| formula | system | theory | remark | average reaction energy per adsorbate (uncoated surface and gas as reference, negative = favourable) [eV] | area-normalised energy of reaction between the uncoated substrate and the vapour (negative when exothermic) [eV/nm²] | work function of the bare surface [eV] |
|---|---|---|---|---|---|---|
| Cu(100) (clean surface) | ordered monolayer of the phosphonic acid C18H39O3P (R-PO(OH)2 → RPO3* + H2, R = octadecyl), surface density 5.26 molecules per nm², 2 in each cell | rev-vdW-DF2 | not checked against measurements | -1.79 | -9.4 | 4.82 |